{"compound": "AgCuHgSiS4", "space_group": "#7", "method": "hybrid DFT (HSE06)", "theoretical band gap [eV]": 1.64}